Computed values

rhombohedral CoHf3Te6 [R-3]; DFT-r2SCAN; bulk modulus 46 GPa
Hf3Te2 [I4/mmm]; DFT-r2SCAN; bulk modulus 42 GPa
cubic TaNi6Be [Fm-3m]; DFT-r2SCAN; bulk modulus 222 GPa
hexagonal Zr8B5AsN4 [P6_3/mmc]; DFT-PBEsol; bulk modulus 227 GPa
monoclinic LiVO3 [C2/c]; r²SCAN+U; bulk modulus 20 GPa
Sr2TiGeO6 [P4/mmm]; DFT (LDA); bulk modulus 200 GPa
orthorhombic NaCaBiWO6 [Pna2_1]; DFT-r2SCAN; bulk modulus 43 GPa
triclinic NaY11Zr3TcO24 [P1]; DFT-r2SCAN; bulk modulus 142 GPa
monoclinic La6O8(O2) [C2/m]; DFT-r2SCAN; bulk modulus 105 GPa
tetragonal ordered HgSn0.5Ge0.5As2 [I-4]; r²SCAN+rVV10; bulk modulus 61 GPa
orthorhombic W3TeS5 [Cmc2_1]; r²SCAN+rVV10; bulk modulus 53 GPa
orthorhombic SrCdFeGaO5 [P2_12_12_1]; r²SCAN+U; bulk modulus 141 GPa
cubic V3W [Fm-3m]; DFT-r2SCAN; bulk modulus 189 GPa
tetragonal TlTaO3 [P4mm]; r²SCAN+rVV10; bulk modulus 142 GPa
trigonal Ca2MnZr3O9 [P-3]; DFT-r2SCAN; bulk modulus 143 GPa
InAl3S4 [P2/m]; r²SCAN+rVV10; bulk modulus 30 GPa